[r²SCAN] ScZrN (space group P-6m2): worst-axis ρ_0λ = 57.7 ×10⁻¹⁶ Ω m²
[r²SCAN] Nb₂VRu₅B₂ (space group P4/mbm, tetragonal): Nb 4d orbital occupancy per atom = 4.0, band center ε_4d − E_F of occupied Nb states = -3.06 eV, V 3d orbital occupancy per atom = 3.7, band center ε_3d − E_F of occupied V states = -2.89 eV, Ru 4d orbital occupancy per atom = 7.2, band center ε_4d − E_F of occupied Ru states = -3.39 eV
[r²SCAN] Co₆GeB₂ (space group Immm, orthorhombic): plasma frequency ω_p = 3.16 eV, rms Fermi velocity ⟨v_F²⟩^(1/2) = 2.32 ×10⁵ m/s, ρλ = 15.0 ×10⁻¹⁶ Ω m², lowest plasma frequency ω_p = 2.92 eV, largest principal plasma frequency = 3.38 eV, ρ × λ (best axis) = 14.2 ×10⁻¹⁶ Ω m²
[r²SCAN] MgCu2Zn4 (space group I4/mmm): interband ε_2 at 0.5 eV = 67, interband ε_2 at 0.75 eV = 40, interband ε_2 at 1 eV = 40, interband ε_2 at 1.25 eV = 36, interband ε_2 at 1.5 eV = 29, interband ε_2 at 2 eV = 19
[r²SCAN] Ba₂Sr₅Mg (space group Pbam, orthorhombic): local magnetic moment on Ba = -0.03 Bohr magnetons, local magnetic moment on Mg = 0.12 Bohr magnetons
[r²SCAN+U] Na2LiMnCl6 (space group P1): theoretical minimum vertical gap between the valence and conduction bands = 0.86 eV
[r²SCAN+U] Fe2GeO4 (space group I41/a): Fe 3d orbital occupancy per atom = 6.2, occupied Fe 3d band centre relative to the VBM = -3.57 eV, Ge 4s orbital occupancy per atom = 0.6, occupied Ge 4s band centre relative to the VBM = -9.16 eV, Ge 4p orbital occupancy per atom = 1.0, occupied Ge 4p band centre relative to the VBM = -6.16 eV
[r²SCAN] Mn2PtN (space group Pmmn): density of states at the Fermi energy = 0.30 per eV per atom
[r²SCAN] NaCuZrSeS₂ (space group Cmcm, orthorhombic): average volume per atom = 20.7 Å^3/atom
[r²SCAN] EuSi2 (space group I41/amd): density of states at the Fermi energy = 0.34 per eV per atom
[r²SCAN+U] Ba₅Y₈Mn₄O₂₁ (space group I4/m, tetragonal): electron density-of-states effective mass = 4.5 mₑ, N_C (300 K) = 2.4e+20 per cm³, energy distance to the next-lowest conduction band with the same spin orientation = 0.24 eV, effective mass of a hole (m*_h) = 35 mₑ, hole DOS mass m_dh = 17 mₑ, valence band effective density of states N_v at 300 K = 1.8e+21 per cm³
[r²SCAN] Li2(SH)(SeH) (space group Pmc21): average volume per atom = 17.0 Å^3/atom